Calculated properties

We ran ωB97X-D3(BJ) on gaseous HfCl3(OAc) (name: (acetato)trichlorohafnium) and found that its smallest angle between Hf–Cl and Hf–O bonds at the same Hf atom is 90 °, its largest Cl–Hf–O bond angle is 149 ° and its O–Hf–O angle is 60 °.